{"formula": "bulk diffusion of nitrogen in bcc molybdenum", "xc": "RPBE", "remark": "the same calculation in r2SCAN missed its lab check", "migration barrier of the interstitial N [eV]": 0.68}